First-principles data

[vdW-DF-cx] monoclinic GeSiN2O (space group Pc), substitutional fluorine impurity at the oxygen site (next to 1 Ge and 1 Si), substituted fraction x = 1/8: net magnetic moment of the simulation cell (spin only) = 1 μ_B, largest on-site spin moment = 0.445 μ_B